Compound	Case	Functional	Remark	Result
dimerized Si(100)-(2×1) with one terminal Si-H bond per dimer atom	etch step Br2(g) → Br (held as an anion, near the surface but with no covalent bond to it) + Br (on a further Si and a further Si), with the surface's Si-Si parted (the first reaction of Br2 near the Si-Si back bond of (*Si)2(*SiH)SiBr), periodic slab with a lateral area of 1.18 nm²	HSE06-D3(BJ)//r2SCAN+rVV10	not checked against measurements	reactant adsorption energy (negative if bound) -0.44 eV; product energy relative to the separated reactants -0.05 eV
low-cristobalite SiO2(101) carrying 4.9 single (Q³) SiOH groups per 100 Å²	reaction O-W(NtBu)2(NMe2)* + H → O-W(NtBu)2(NMeCH2)* + H2 (hydrogen abstraction by a radical; following O-H* + W(NtBu)2(NMe2)2 → O-W(NtBu)2(NMe2)* + HNMe2; the grafted W is bonded to one O of the surface), periodic cell with a 1.63 nm² cross section	HSE06-D3(BJ)//r2SCAN+rVV10	not checked against measurements; no other adsorption site was searched	reactant adsorption energy (negative if bound) 0.06 eV
Ge(100)(2×1)-Br, one Br atop each dimer atom	etch step (*Ge)2(*GeBr)GeBr + Cl(g) → (*Ge)2GeBrCl + *GeBr• (Cl• breaking the Ge-Ge dimer bond), lateral cell area of 1.28 nm²	RPBE//r2SCAN+rVV10	not checked against measurements; without the halogen atom's spin-orbit coupling	adsorption energy before reaction (negative if bound) -0.32 eV; reaction energy relative to the separated reactants -0.54 eV; reaction energy relative to the separated reactants, at the most favorable site found -0.67 eV
Si0.5Ge0.5(100) terminated by Si(OH)–Ge(H) dimers, on alternate sides of the row	etch step (*GeH)(*Si)2Si(OH) + H2O(g) → (*GeH)(*Si)Si(OH)2 + *SiH (H2O breaking the Si-Si back bond), initial-state d(Si–O) = 1.66 Å, d(Si–Si) = 2.35, 2.37 Å, d(Si–Ge) = 2.47 Å, 1.22 nm² surface cell	rev-vdW-DF2//r2SCAN+rVV10	not checked against measurements; one random arrangement of the alloy	adsorption energy before reaction (negative if bound) -0.61 eV; reaction energy relative to the separated reactants -0.51 eV; reaction energy relative to the separated reactants, at the most favorable site found -0.55 eV
adsorbate-free amorphous HfO2	etch step CH3F(g) → CH3 (on 1 O) + F (on 1 Hf), with the surface's O-Hf formed, and Hf-O parted (CH3F breaking its C-F bond), lateral cell area of 1.19 nm²	HSE06-D3(BJ)//r2SCAN+rVV10	not checked against measurements; one patch of a glass that a learned potential made	adsorption energy before reaction (negative if bound) -0.96 eV; reaction energy relative to the separated reactants -1.90 eV
β-Si3N4(0001) with surface densities of 6.0 NH2/nm² and 6.0 NH/nm²	etch step (*N)SiF3 + HF(g) → *NH + SiF4(g) (HF breaking the last Si-N back bond; once the site has reacted with 2 HF; the site also has a dative bond), lateral cell area of 1.50 nm²	r2SCAN+rVV10	not checked against measurements; other bonds change too; the reference surface relaxed to a lower form	adsorption energy before reaction (negative if bound) -0.85 eV; net reaction energy including product desorption, relative to the separated reactants -0.61 eV
(100) surface of β-ZrF4	ligand transfer F* + GaCl3 → Cl* + GaFCl2, which hands Cl to a top Zr atom (originally bonded to 6 F), lateral cell area of 1.54 nm²	HSE06-D3(BJ)//r2SCAN+rVV10	not checked against measurements	adsorption energy before reaction (negative if bound) -1.22 eV; net reaction energy including product desorption, relative to the separated reactants 0.60 eV; energy of the adsorbed product state with respect to the separated reactants -0.81 eV; desorption energy (E_des) of the gas-phase product 1.42 eV
hydroxylated Al2O3(0001) of the α phase, with 15.3 bridging OH groups per nm²	reaction O-Si(SiCl3)Cl2* + H2O → O-Si(SiCl3)Cl(OH)* + HCl (co-reactant's ligand exchange; following O-H* + Si2Cl6 → O-Si(SiCl3)Cl2* + HCl; the grafted Si is bonded to one O and two OH of the surface; SiCl3 = trichlorosilyl), periodic cell with a 1.37 nm² cross section	r2SCAN+rVV10	not checked against measurements	reactant adsorption energy (negative if bound) -0.79 eV; energy of the separated products relative to the separated reactants -0.09 eV; net energy change from isolated reactants to isolated products at the most favorable site examined -0.21 eV; pre-desorption reaction energy E_rxn (vs. separated reactants) -0.53 eV; desorption energy E_des of the gaseous product 0.44 eV
H-precovered InN(000-1)	reaction InCH3(g) + H* → InH(CH3)* (insertion in a surface bond) at a surface N atom, 75% H coverage of the top-layer atoms, lateral cell area 1.30 nm²	rev-vdW-DF2//r2SCAN+rVV10	not checked against measurements	adsorption energy before reaction (negative if bound) -1.25 eV; reaction energy from separated reactants to product -0.55 eV
MgF2(110)	ligand transfer F* + AlCl(CH3)2 → Cl* + AlF(CH3)2, which hands Cl to a top Mg atom (originally bonded to 5 F), 1.58 nm² cell	r2SCAN+rVV10	not checked against measurements	adsorption energy before reaction (negative if bound) -1.97 eV
H-covered 4H-SiC(000-1)	reaction CH4(g) + H* → CH3* + H2(g) (exchange with a surface group; the two bonds swap partners) at a surface C atom, 0.98 nm² cell	HSE06-D3(BJ)//r2SCAN+rVV10 with a ωB97M-V cluster correction	not checked against measurements	reactant adsorption energy (negative if bound) -0.13 eV; energy of the separated products relative to the separated reactants 0.79 eV; pre-desorption reaction energy E_rxn (vs. separated reactants) 0.74 eV; desorption energy E_des of the gaseous product 0.05 eV
bare GaAs(001)-β2(2×4)	reaction CBr4(g) → CBr3* + Br* (dissociative adsorption) at the two atoms of one dimer (bare As and bare As), outermost-layer dimer, 2.55 nm² slab cell	ωB97M-V//r2SCAN+rVV10	not checked against measurements; the adsorbed state is at another site	adsorption energy before reaction (negative if bound) -0.45 eV
HfF4(100)	ligand transfer F* + TiCl4 → Cl* + TiFCl3, which hands Cl to a top Hf atom (originally bonded to 6 F; already with 1 Cl in place of as many F), 1.52 nm² cell	HSE06-D3(BJ)//r2SCAN+rVV10	not checked against measurements	adsorption energy before reaction (negative if bound) -0.84 eV; net reaction energy including product desorption, relative to the separated reactants 0.25 eV; energy of the adsorbed product state with respect to the separated reactants -0.39 eV; desorption energy (E_des) of the gas-phase product 0.64 eV